Simulation summary

Formula, Symmetry, Theory, Magnetic moment per atom [μB/atom]
ZrSnO₃, Pca2₁, r2SCAN+rVV10, 0.00
Cu₂SiO₅, P1̄, DFT-r2SCAN, 0.00
(BF₃)(PF₃), P2₁/c, r2SCAN+rVV10, 0.00
LiMg₂V₃Fe₂Ir₄, P3̄m1, DFT-r2SCAN, 0.00